Within DFT (PBE), a (101)-oriented surface of W$_{2}$B (I4/mcm) (7.3 Å thick layer) is found to have a surface energy per unit area of 3.34 J/m². Within SevenNet-0 (machine-learned potential), a neutral C vacancy (next to 2 C and 2 N) in BC2N (P2221) (under -0.8% of biaxial strain in the (010) plane, 64-atom cell, from the pure elements) is found to have a formation enthalpy of 4.06 eV. Within DFT (PBEsol), a (11$\bar{2}$0)-oriented surface of rhombohedral NbLiO$_{3}$ (R3c) (5.1 Å thick layer) is found to have a valence band maximum below the vacuum level of 6.36 eV. A (10$\bar{1}$0) slab of Ti (thickness ~13 Å, Ag replacing the outermost Ti atoms) was studied in DFT (PBEsol), where its magnetic moment per atom equals 0.20 μB/atom. Within WC, a (11$\bar{2}$0)-oriented surface of ZnBe$_{3}$S$_{2}$Se$_{2}$ (R3m) (9.0 Å thick layer) is found to have a valence band maximum below the vacuum level of 5.86 eV. A Nb-for-W substitution in WTiO$_{5}$ (Cc) (1 out of 4) was studied in DFT (PBEsol), where its total magnetization of the cell equals 0.995 μB and its largest local magnetic moment (spin contribution) equals 0.189 μB. Within rev-vdW-DF2, a (0001)-oriented surface of Hg$_{3}$Li (P6$_{3}$/mmc) (9.4 Å thick layer) (remark: doubtful: it includes the strain energy of another functional's geometry) is found to have a surface energy per unit area of 0.45 J/m². Within DFT-LDA, the (110) surface of zinc-blende CdS (F-43m) (14.6 Å film) is found to have a valence band maximum below the vacuum level of 6.18 eV. As measured, CdS (phase not stated) has an ionisation energy of 6.7 eV (single crystal, (110) face, 1x1 surface).